| crystal | case | method | remark | binding energy E_b of the molybdenum 3d5/2 level with respect to the Fermi energy after calibration to one experimental line [eV] | ΔE_B(Mo 3d5/2) relative to the substrate line [eV] | initial-state contribution to the Mo 3d5/2 core-level shift relative to the substrate peak [eV] | Mo 3d5/2 core-level shift from the substrate line (final-state part only) [eV] |
|---|---|---|---|---|---|---|---|
| clean Mo(110) | surface Mo atom (bonded to 10 Mo, and to 2 C and O of the adsorbate; 0.3 Å above the adsorbate-free surface's top heavy atom) beside the adsorbed product of the step W(CO)5* → W(CO)4* + CO* (earlier: W(CO)6 dissociates at its bond to CO), coverage 0.89 per nm² | r²SCAN ΔSCF on r²SCAN+rVV10 geometries | its lab check passed, but had no case like this; the product may have lower forms | 228.18 | 0.28 | 0.30 | -0.02 |